Ba4GeP (P4/mmm), +3.6% shear, axes [110] and [001]; HISS; frequency of the lowest Γ-point optical mode (negative values denote imaginary frequencies) 33.98 cm-1
beta-NaS (P63/mmc); GW (G0W0@PBE); calculated smallest direct gap 2.959 eV
Ra3SrO4 (Cmmm); DFT-r2SCAN; heat of formation -2.59 eV/atom
Fe3Zn (R-3m); DFT-HSE06; volume per atom 13.0 Å3/atom
BaCaPt2N2 (P-4m2); DFT-HSE06 (remark: doubtful: it includes the strain energy of another functional's geometry); heat of formation -0.68 eV/atom
Ti3LiAl2 (Cmmm); DFT-PBEsol (remark: without LO-TO splitting); maximum zone-center phonon frequency (no LO-TO splitting) 437 cm-1
In3GaSe6 (R3), lattice parameters set to In3GaS6 values; DFT-r2SCAN (remark: without LO-TO splitting); maximum zone-center phonon frequency (no LO-TO splitting) 283 cm-1
LaNi2P2 (I4/mmm), lattice parameters set to ZrNi2P2 values; DFT-PBEsol; frequency of the lowest Γ-point optical mode (negative values denote imaginary frequencies) 188.3 cm-1
RbTaAs2 (I-42d); DFT-HSE06; heat of formation -0.27 eV/atom
Mg2SnO4 (C2/m); N12; average electronic part of the relative permittivity 3.183; n_avg (long-wavelength limit, mean over directions) 1.784
HgMg3STe3 (Amm2); vdW-DF2; electron effective mass 0.08 m_e
InGeGaTe3 (Fmm2); WC; electronic density of states near the Fermi level (within about 0.4 eV) 0.369 states/eV per atom
Ga2AlBP4 (P3m1), (10-10) biaxial strain, ε = -1.5%; DFT-PBEsol; frequency of the lowest Γ-point optical mode (negative values denote imaginary frequencies) 62.40 cm-1
ZrSn2Te6 (R-3); SCAN+rVV10; heat of formation -0.30 eV/atom
KBa2InBr6 (R3); DFT-HSE06; heat of formation -2.00 eV/atom
SnSi3Ge4 (R3m); BLYP; calculated energy band gap 0.00 eV
Ga3NP2 (Imm2); DFT-PBEsol; longest Ga bond length in the first coordination shell 2.344 Å
CrAu8 (I4/mmm); MACE-MPA-0 (machine-learned potential); bulk modulus 135 GPa
NbS (P-6m2); GW (G0W0@PBE); calculated energy band gap 0.00 eV
VMo2CrO6 (R3), at 6 GPa; r²SCAN+rVV10; volume per atom 9.5 Å3/atom
Zn5S2Se3 (Imm2); Stillinger-Weber (force field) (remark: without LO-TO splitting); maximum zone-center phonon frequency (no LO-TO splitting) 440 cm-1
Ta4Cr3 (P6/mmm); DFT-HSE06; bulk modulus 240 GPa
C38-type MnAlGe; PBEsol+DMFT; maximum long-time d-shell magnetic moment in the paramagnetic phase 2.121 μ_B; instantaneous d-shell moment (maximum over sites) 2.690 μ_B
Co3Zn (P-6m2); DFT-HSE06; heat of formation -0.06 eV/atom
Y2Ni2Te (P-6m2), +2% biaxial strain in the (0001) plane; HSEsol+SOC; calculated energy band gap 0.00 eV
Mg4SO3 (Amm2); r²SCAN+D3(BJ); average electronic part of the relative permittivity 3.182; n_avg (long-wavelength limit, mean over directions) 1.784
Sn5Pb4Si3 (P3m1); DFT-PBEsol; electronic density of states near the Fermi level (within about 0.4 eV) 0.249 states/eV per atom; isotropic shear modulus μ (Hill approximation) 18.32 GPa; Young's modulus E in the Hill approximation 48.05 GPa; c11 66.60 GPa; c12 28.02 GPa; c13 29.69 GPa
HgZn2SeTe2 (Imm2), uniaxially strained by +0.5% along [010]; DFT-HSE06; calculated energy band gap 1.05 eV
K2Zn2STe2 (C2/m); DFT-HSE06; calculated energy band gap 2.44 eV
double perovskite Cs2NaScBr6 (Fm-3m); DFT-r2SCAN; volume per atom 34.1 Å3/atom
TiTe (P-6m2); DFT (LDA); electronic density of states near the Fermi level (within about 0.2 eV) 0.288 states/eV per atom; average Fermi velocity 1.969 10⁵ m/s
YNb2Ni2 (I4/mmm); N12; electronic density of states near the Fermi level (within about 0.2 eV) 1.398 states/eV per atom